DFT results

[transition-state theory with Eckart tunneling on r²SCAN-D4//ωB97X-D3(BJ)] the gas-phase reaction HfCpCl3 + cyclo[CH2SiH2CH2SiH2] → Hf(CH2SiH2CH2SiH2Cl)CpCl2, second reactant: a molecular model of a carbosilane ring of two Si; surface modeled: a low-k organosilicate (remark: not checked against measurements; another of the model's groups binds in the highest saddle, which may lie too low): log10 rate constant (cm3 molecule-1 s-1, 100 °C, high-P limit) = -34.3, log10 rate constant (cm3 molecule-1 s-1, 200 °C, high-P limit) = -30.5, log10 rate constant (cm3 molecule-1 s-1, 300 °C, high-P limit) = -28.0, log10 rate constant (cm3 molecule-1 s-1, 400 °C, high-P limit) = -26.2
[transition-state theory with Eckart tunneling on ωB97M-V//ωB97X-D3(BJ)] gas-phase reaction CH3CH2SH + Si(OH)3(Si(OH)3) → SiH(OH)3 + Si(OH)3(SCH2CH3), second reactant: a molecular model of an oxygen vacancy, which is an Si-Si bond; surface modeled: silica (remark: not checked against measurements): log10 rate constant (cm3 molecule-1 s-1, 100 °C, high-P limit) = -39.0, log10 rate constant (cm3 molecule-1 s-1, 200 °C, high-P limit) = -34.2, log10 rate constant (cm3 molecule-1 s-1, 300 °C, high-P limit) = -31.0, log10 rate constant (cm3 molecule-1 s-1, 400 °C, high-P limit) = -28.7
[transition-state theory with Eckart tunneling on ωB97M-V//ωB97X-D3(BJ)] gas-phase abstraction Mo(PhEt)2 + H → Mo(cyclo[C(CH2CH2)CHCHCHCHCH])(PhEt) + H2, PhEt: ethylbenzene (remark: not checked against measurements): log10 rate constant (cm3 molecule-1 s-1, 100 °C, high-P limit) = -16.6, log10 rate constant (cm3 molecule-1 s-1, 200 °C, high-P limit) = -15.4, log10 rate constant (cm3 molecule-1 s-1, 300 °C, high-P limit) = -14.5, log10 rate constant (cm3 molecule-1 s-1, 400 °C, high-P limit) = -13.8
[transition-state theory with Eckart tunneling on ωB97M-V//ωB97X-D3(BJ)] gas-phase reaction HfCp2Cl2 + SiH(NH2)3 → HfHCpCl2 + Si(NH2)3(cyclo[CHCHCHCHCH]), second reactant: a molecular model of a hydride on nitride; surface modeled: silicon nitride (remark: not checked against measurements): log10 rate constant (cm3 molecule-1 s-1, 100 °C, high-P limit) = -40.1, log10 rate constant (cm3 molecule-1 s-1, 200 °C, high-P limit) = -35.0, log10 rate constant (cm3 molecule-1 s-1, 300 °C, high-P limit) = -31.7, log10 rate constant (cm3 molecule-1 s-1, 400 °C, high-P limit) = -29.3
[transition-state theory with Eckart tunneling on r²SCAN-D4//ωB97X-D3(BJ)] protonolysis reaction NbI5(g) + HCl(g) → NbClI4(g) + HI(g) (remark: the same calculation in ωB97M-V missed its lab check on rates): log10 rate constant (cm3 molecule-1 s-1, 100 °C, high-P limit) = -15.2, log10 rate constant (cm3 molecule-1 s-1, 200 °C, high-P limit) = -14.8, log10 rate constant (cm3 molecule-1 s-1, 300 °C, high-P limit) = -14.5, log10 rate constant (cm3 molecule-1 s-1, 400 °C, high-P limit) = -14.3
[transition-state theory with Eckart tunneling on PBE0-D3(BJ)//ωB97X-D3(BJ)] the gas-phase reaction MoOF4 + Si(NH2)(OSiH3)3 → Mo(NHSi(OSiH3)3)(OH)F4, second reactant: a molecular model of an amino group on oxide; surface modeled: silicon oxynitride (remark: not checked against measurements): log10 rate constant (cm3 molecule-1 s-1, 100 °C, high-P limit) = -34.4, log10 rate constant (cm3 molecule-1 s-1, 200 °C, high-P limit) = -30.8, log10 rate constant (cm3 molecule-1 s-1, 300 °C, high-P limit) = -28.4, log10 rate constant (cm3 molecule-1 s-1, 400 °C, high-P limit) = -26.7
[transition-state theory with Eckart tunneling on ωB97M-V//ωB97X-D3(BJ)] gas-phase reaction Hf(CH3)2Cp2 + SiH(OSiH3)3 → HfH(CH3)2Cp + Si(OSiH3)3(cyclo[CHCHCHCHCH]), second reactant: a molecular model of a hydride; surface modeled: silica (remark: not checked against measurements; another of the model's groups binds in the highest saddle, which may lie too low): log10 rate constant (cm3 molecule-1 s-1, 100 °C, high-P limit) = -40.2, log10 rate constant (cm3 molecule-1 s-1, 200 °C, high-P limit) = -35.3, log10 rate constant (cm3 molecule-1 s-1, 300 °C, high-P limit) = -32.1, log10 rate constant (cm3 molecule-1 s-1, 400 °C, high-P limit) = -29.8
[transition-state theory with Eckart tunneling on r²SCAN-D4//ωB97X-D3(BJ)] abstraction reaction SiH2I2 + CH3 → SiHI2 + CH4 in the gas phase: log10 rate constant (cm3 molecule-1 s-1, 100 °C, high-P limit) = -13.0, log10 rate constant (cm3 molecule-1 s-1, 200 °C, high-P limit) = -12.9, log10 rate constant (cm3 molecule-1 s-1, 300 °C, high-P limit) = -12.7, log10 rate constant (cm3 molecule-1 s-1, 400 °C, high-P limit) = -12.6
[transition-state theory with Eckart tunneling on ωB97M-V//ωB97X-D3(BJ)] abstraction reaction SiH2Cl2 + SiCl3 → SiH2Cl + SiCl4 in the gas phase: log10 rate constant (cm3 molecule-1 s-1, 100 °C, high-P limit) = -24.0, log10 rate constant (cm3 molecule-1 s-1, 200 °C, high-P limit) = -21.8, log10 rate constant (cm3 molecule-1 s-1, 300 °C, high-P limit) = -20.3, log10 rate constant (cm3 molecule-1 s-1, 400 °C, high-P limit) = -19.2
[transition-state theory with Eckart tunneling on PW6B95-D3(BJ)//ωB97X-D3(BJ)] gas-phase reaction MoH2Cp2 + Si(NH2)3 → MoHCp2 + SiH(NH2)3, second reactant: a molecular model of a K centre, which is a threefold Si with an unpaired electron; surface modeled: silicon nitride (remark: not checked against measurements; overstated, as the saddle lies below the reactants): log10 rate constant (cm3 molecule-1 s-1, 100 °C, high-P limit) = -9.5, log10 rate constant (cm3 molecule-1 s-1, 200 °C, high-P limit) = -9.8, log10 rate constant (cm3 molecule-1 s-1, 300 °C, high-P limit) = -10.5, log10 rate constant (cm3 molecule-1 s-1, 400 °C, high-P limit) = -11.2
[transition-state theory with Eckart tunneling on r²SCAN-D4//ωB97X-D3(BJ)] the gas-phase reaction Hf(CH3)2Cp2 + SiH(OSiH3)3 → Hf(Si(OSiH3)3)(CH3)2Cp + CpH, second reactant: a molecular model of a hydride; surface modeled: silica (remark: not checked against measurements): log10 rate constant (cm3 molecule-1 s-1, 100 °C, high-P limit) = -49.0, log10 rate constant (cm3 molecule-1 s-1, 200 °C, high-P limit) = -42.4, log10 rate constant (cm3 molecule-1 s-1, 300 °C, high-P limit) = -38.1, log10 rate constant (cm3 molecule-1 s-1, 400 °C, high-P limit) = -35.0
[transition-state theory with Eckart tunneling on ωB97M-V//ωB97X-D3(BJ)] gas-phase oxidative addition of H2O to Co(CH2CHCH2)(CO)2 to form CoH(CH2CHCH2)(OH)(CO)2 (remark: this method missed its lab check on rates; may be far slower at low pressure): log10 rate constant (cm3 molecule-1 s-1, 100 °C, high-P limit) = -34.2, log10 rate constant (cm3 molecule-1 s-1, 200 °C, high-P limit) = -29.9, log10 rate constant (cm3 molecule-1 s-1, 300 °C, high-P limit) = -27.0, log10 rate constant (cm3 molecule-1 s-1, 400 °C, high-P limit) = -24.9
[transition-state theory with Eckart tunneling on PW6B95-D3(BJ)//ωB97X-D3(BJ)] gas-phase reaction CoCp(CO)2 + C6H5OH → Co(OC6H5)(CO)2 + CpH, second reactant: a molecular model of a phenolic hydroxyl; surface modeled: an oxidised carbon mask, or a resist (remark: not checked against measurements; needs a change of spin, so may be far slower): log10 of the high-pressure-limit rate constant (cm³ molecule⁻¹ s⁻¹) for the triplet pathway at 100 °C = -28.4, log10 of the high-pressure-limit rate constant (cm³ molecule⁻¹ s⁻¹) for the triplet pathway at 200 °C = -25.5, log10 of the high-pressure-limit rate constant (cm³ molecule⁻¹ s⁻¹) for the triplet pathway at 300 °C = -23.6, log10 of the high-pressure-limit rate constant (cm³ molecule⁻¹ s⁻¹) for the triplet pathway at 400 °C = -22.2
[transition-state theory with Eckart tunneling on PW6B95-D3(BJ)//ωB97X-D3(BJ)] gas-phase ligand exchange Ti(N(CH3)2)4 + SiH2Cl2 → Ti(N(CH3)2)3Cl + SiH2ClN(CH3)2 (remark: not checked against measurements; overstated, as the saddle lies below the reactants): log10 rate constant (cm3 molecule-1 s-1, 100 °C, high-P limit) = -16.6, log10 rate constant (cm3 molecule-1 s-1, 200 °C, high-P limit) = -16.6, log10 rate constant (cm3 molecule-1 s-1, 300 °C, high-P limit) = -16.6, log10 rate constant (cm3 molecule-1 s-1, 400 °C, high-P limit) = -16.6
[transition-state theory with Eckart tunneling on PBE0-D3(BJ)//ωB97X-D3(BJ)] the gas-phase reaction Si(CH3)3(N(CH3)2) + Si(OCH3)(OSiH3)3 → Si(CH3)3(OSi(OSiH3)3) + N(CH3)3, second reactant: a molecular model of a methoxy group; surface modeled: silica (remark: not checked against measurements): log10 rate constant (cm3 molecule-1 s-1, 100 °C, high-P limit) = -55.0, log10 rate constant (cm3 molecule-1 s-1, 200 °C, high-P limit) = -47.2, log10 rate constant (cm3 molecule-1 s-1, 300 °C, high-P limit) = -42.0, log10 rate constant (cm3 molecule-1 s-1, 400 °C, high-P limit) = -38.4
[transition-state theory with Eckart tunneling on PBE0-D3(BJ)//ωB97X-D3(BJ)] gas-phase reaction HCl + Si(OSiH3)3 → H + SiCl(OSiH3)3, second reactant: a molecular model of an E′ centre, which is a threefold Si with an unpaired electron; surface modeled: silica (remark: not checked against measurements): log10 rate constant (cm3 molecule-1 s-1, 100 °C, high-P limit) = -17.0, log10 rate constant (cm3 molecule-1 s-1, 200 °C, high-P limit) = -16.2, log10 rate constant (cm3 molecule-1 s-1, 300 °C, high-P limit) = -15.6, log10 rate constant (cm3 molecule-1 s-1, 400 °C, high-P limit) = -15.2
[transition-state theory with Eckart tunneling on PW6B95-D3(BJ)//ωB97X-D3(BJ)] silyl-transfer reaction Si(CH3)4 + SiH4 → CH3Si(CH3)2SiH3 + CH4 in the gas phase (remark: not checked against measurements): log10 rate constant (cm3 molecule-1 s-1, 100 °C, high-P limit) = -56.5, log10 rate constant (cm3 molecule-1 s-1, 200 °C, high-P limit) = -47.2, log10 rate constant (cm3 molecule-1 s-1, 300 °C, high-P limit) = -41.0, log10 rate constant (cm3 molecule-1 s-1, 400 °C, high-P limit) = -36.7
[transition-state theory with Eckart tunneling on CCSD(T)//ωB97X-D3(BJ)] ligand redistribution AlF3(g) + Zn(C2H5)2(g) → Al(C2H5)F2(g) + Zn(C2H5)F(g) (remark: not checked against measurements; in ωB97M-V at 300 °C it's limited by the products' separation, so only an upper bound; part of the path wasn't followed, so the barrier may be higher; overstated, as the saddle lies below the reactants; the pair may be trapped as a complex; its basis overbinds saddles with such heavy atoms, so the barrier is probably too low): log10 rate constant (cm3 molecule-1 s-1, 100 °C, high-P limit) = -18.1, log10 rate constant (cm3 molecule-1 s-1, 200 °C, high-P limit) = -16.1, log10 rate constant (cm3 molecule-1 s-1, 300 °C, high-P limit) = -14.8, log10 rate constant (cm3 molecule-1 s-1, 400 °C, high-P limit) = -13.8
[transition-state theory with Eckart tunneling on r²SCAN-D4//ωB97X-D3(BJ)] abstraction reaction MoBr4 + SiH3 → MoBr3 + SiH3Br in the gas phase (remark: not checked against measurements; in ωB97M-V at 300 °C it's limited by collisions, so only an upper bound; overstated, as the saddle lies below the reactants): log10 rate constant (cm3 molecule-1 s-1, 100 °C, high-P limit) = -9.7, log10 rate constant (cm3 molecule-1 s-1, 200 °C, high-P limit) = -10.3, log10 rate constant (cm3 molecule-1 s-1, 300 °C, high-P limit) = -10.8, log10 rate constant (cm3 molecule-1 s-1, 400 °C, high-P limit) = -11.2
[transition-state theory with Eckart tunneling on ωB97M-V//ωB97X-D3(BJ)] the gas-phase oxidative addition Pt(CH3)2(CO)2 + HCl → PtH(CH3)2Cl(CO)2 (remark: this method missed its lab check on rates; may be far slower at low pressure): log10 rate constant (cm3 molecule-1 s-1, 100 °C, high-P limit) = -37.3, log10 rate constant (cm3 molecule-1 s-1, 200 °C, high-P limit) = -32.3, log10 rate constant (cm3 molecule-1 s-1, 300 °C, high-P limit) = -28.9, log10 rate constant (cm3 molecule-1 s-1, 400 °C, high-P limit) = -26.5
[transition-state theory with Eckart tunneling on PW6B95-D3(BJ)//ωB97X-D3(BJ)] gas-phase reaction Si(CH3)3(OCH3) + C6H5OH → Si(CH3)3(OC6H5) + CH3OH, second reactant: a molecular model of a phenolic hydroxyl; surface modeled: an oxidised carbon mask, or a resist (remark: not checked against measurements): log10 rate constant (cm3 molecule-1 s-1, 100 °C, high-P limit) = -32.6, log10 rate constant (cm3 molecule-1 s-1, 200 °C, high-P limit) = -29.2, log10 rate constant (cm3 molecule-1 s-1, 300 °C, high-P limit) = -26.9, log10 rate constant (cm3 molecule-1 s-1, 400 °C, high-P limit) = -25.3
[transition-state theory with Eckart tunneling on ωB97M-V//ωB97X-D3(BJ)] the gas-phase protolysis MoO2Br2 + CH3OH → MoO2(CH3O)Br + HBr (remark: this method missed its lab check on rates): log10 rate constant (cm3 molecule-1 s-1, 100 °C, high-P limit) = -19.1, log10 rate constant (cm3 molecule-1 s-1, 200 °C, high-P limit) = -18.1, log10 rate constant (cm3 molecule-1 s-1, 300 °C, high-P limit) = -17.4, log10 rate constant (cm3 molecule-1 s-1, 400 °C, high-P limit) = -16.9
[transition-state theory with Eckart tunneling on PBE0-D3(BJ)//ωB97X-D3(BJ)] the gas-phase ligand exchange GeH4 + SiH3N(CH3)2 → GeH3N(CH3)2 + SiH4 (remark: not checked against measurements): log10 rate constant (cm3 molecule-1 s-1, 100 °C, high-P limit) = -32.6, log10 rate constant (cm3 molecule-1 s-1, 200 °C, high-P limit) = -28.6, log10 rate constant (cm3 molecule-1 s-1, 300 °C, high-P limit) = -26.0, log10 rate constant (cm3 molecule-1 s-1, 400 °C, high-P limit) = -24.1
[transition-state theory with Eckart tunneling on ωB97M-V//ωB97X-D3(BJ)] gas-phase reaction Ru(C2H5)Cp(CO)2 + SiCl(OSiH3)3 → RuCpCl(CO)2 + Si(OSiH3)3(CH2CH3), second reactant: a molecular model of a chloride; surface modeled: silica (remark: not checked against measurements): log10 rate constant (cm3 molecule-1 s-1, 100 °C, high-P limit) = -41.5, log10 rate constant (cm3 molecule-1 s-1, 200 °C, high-P limit) = -36.5, log10 rate constant (cm3 molecule-1 s-1, 300 °C, high-P limit) = -33.2, log10 rate constant (cm3 molecule-1 s-1, 400 °C, high-P limit) = -30.8
[transition-state theory with Eckart tunneling on ωB97M-V//ωB97X-D3(BJ)] gas-phase oxidative addition of NH3 to Ru(dmbd)(CO)2 to give RuH(dmbd)(NH2)(CO)2, dmbd: 2,3-dimethylbutadiene (remark: this method missed its lab check on rates; may be far slower at low pressure): log10 rate constant (cm3 molecule-1 s-1, 100 °C, high-P limit) = -25.4, log10 rate constant (cm3 molecule-1 s-1, 200 °C, high-P limit) = -23.0, log10 rate constant (cm3 molecule-1 s-1, 300 °C, high-P limit) = -21.4, log10 rate constant (cm3 molecule-1 s-1, 400 °C, high-P limit) = -20.2
[transition-state theory with Eckart tunneling on PBE0-D3(BJ)//ωB97X-D3(BJ)] the gas-phase oxygen transfer Co(CO)2(NO) + N2O → CoO(CO)2(NO) + N2 (remark: the same calculation in ωB97M-V missed its lab check on rates; spin-contaminated; a lower saddle may exist; one step's saddle wasn't found in DFT; needs a change of spin, so may be far slower): log10 of the high-pressure-limit rate constant (cm³ molecule⁻¹ s⁻¹) for the triplet pathway at 100 °C = -29.6, log10 of the high-pressure-limit rate constant (cm³ molecule⁻¹ s⁻¹) for the triplet pathway at 200 °C = -26.0, log10 of the high-pressure-limit rate constant (cm³ molecule⁻¹ s⁻¹) for the triplet pathway at 300 °C = -23.6, log10 of the high-pressure-limit rate constant (cm³ molecule⁻¹ s⁻¹) for the triplet pathway at 400 °C = -21.8
[transition-state theory with Eckart tunneling on CCSD(T)//ωB97X-D3(BJ)] protonolysis reaction AlF3(g) + HI(g) → AlF2I(g) + HF(g) (remark: the same calculation in ωB97M-V missed its lab check on rates; overstated, as the saddle lies below the reactants; its basis overbinds saddles with such heavy atoms, so the barrier is probably too low): log10 rate constant (cm3 molecule-1 s-1, 100 °C, high-P limit) = -14.3, log10 rate constant (cm3 molecule-1 s-1, 200 °C, high-P limit) = -13.4, log10 rate constant (cm3 molecule-1 s-1, 300 °C, high-P limit) = -13.1, log10 rate constant (cm3 molecule-1 s-1, 400 °C, high-P limit) = -12.9
[transition-state theory with Eckart tunneling on PW6B95-D3(BJ)//ωB97X-D3(BJ)] vapor-phase CH3OH addition to MoO2F2 producing MoO(CH3O)(OH)F2 (remark: not checked against measurements; may be far slower at low pressure): log10 rate constant (cm3 molecule-1 s-1, 100 °C, high-P limit) = -20.6, log10 rate constant (cm3 molecule-1 s-1, 200 °C, high-P limit) = -19.4, log10 rate constant (cm3 molecule-1 s-1, 300 °C, high-P limit) = -18.6, log10 rate constant (cm3 molecule-1 s-1, 400 °C, high-P limit) = -17.9
[transition-state theory with Eckart tunneling on PBE0-D3(BJ)//ωB97X-D3(BJ)] gas-phase reaction Hf(N(CH3)2)3Cp + HOSiH2OSiH2OH → Hf(OSiH2OSiH2OH)(N(CH3)2)3 + CpH, second reactant: a molecular model of a pair of neighbouring silanols; surface modeled: silica (remark: not checked against measurements; a proton relay through the neighboring OH wasn't searched, and can be far lower; another of the model's groups binds in the highest saddle, which may lie too low): log10 rate constant (cm3 molecule-1 s-1, 100 °C, high-P limit) = -19.0, log10 rate constant (cm3 molecule-1 s-1, 200 °C, high-P limit) = -18.7, log10 rate constant (cm3 molecule-1 s-1, 300 °C, high-P limit) = -18.4, log10 rate constant (cm3 molecule-1 s-1, 400 °C, high-P limit) = -18.2
[transition-state theory with Eckart tunneling on ωB97M-V//ωB97X-D3(BJ)] the gas-phase oxidative addition MoCp2 + NH3 → MoH(NH2)Cp2 (remark: this method missed its lab check on rates; needs a change of spin, so may be far slower; may be far slower at low pressure): log10(k∞/cm³ molecule⁻¹ s⁻¹) at 100 °C on the singlet surface = -25.4, log10(k∞/cm³ molecule⁻¹ s⁻¹) at 200 °C on the singlet surface = -23.1, log10(k∞/cm³ molecule⁻¹ s⁻¹) at 300 °C on the singlet surface = -21.5, log10(k∞/cm³ molecule⁻¹ s⁻¹) at 400 °C on the singlet surface = -20.4
[transition-state theory with Eckart tunneling on PBE0-D3(BJ)//ωB97X-D3(BJ)] gas-phase reaction Al(CH3CH(CH3)O)(CH3)2 + Si(NH2)(OSiH3)3 → Al(NHSi(OSiH3)3)(CH3CH(CH3)O)(CH3) + CH4, second reactant: a molecular model of an amino group on oxide; surface modeled: silicon oxynitride (remark: not checked against measurements; overstated, as the saddle lies below the reactants): log10 rate constant (cm3 molecule-1 s-1, 100 °C, high-P limit) = -17.6, log10 rate constant (cm3 molecule-1 s-1, 200 °C, high-P limit) = -17.8, log10 rate constant (cm3 molecule-1 s-1, 300 °C, high-P limit) = -17.9, log10 rate constant (cm3 molecule-1 s-1, 400 °C, high-P limit) = -17.9
[transition-state theory with Eckart tunneling on CCSD(T)//ωB97X-D3(BJ)] the gas-phase ligand exchange Zn(C2H5)2 + Si2H6 → ZnH(C2H5) + CH3CH2SiH2SiH3 (remark: not checked against measurements; its basis overbinds saddles with such heavy atoms, so the barrier is probably too low): log10 rate constant (cm3 molecule-1 s-1, 100 °C, high-P limit) = -32.5, log10 rate constant (cm3 molecule-1 s-1, 200 °C, high-P limit) = -28.9, log10 rate constant (cm3 molecule-1 s-1, 300 °C, high-P limit) = -26.4, log10 rate constant (cm3 molecule-1 s-1, 400 °C, high-P limit) = -24.7